Q: What does r2SCAN give for Fe2MnPdNi4 in P4/mmm (remark: without LO-TO splitting)?
A: The highest Γ-point phonon frequency is 305 1/cm.

Task: estimate the rVV10 result for C5H8BrIN2OSe in P-1 (remark: without LO-TO splitting).
Answer: highest Γ-point phonon frequency 3281 1/cm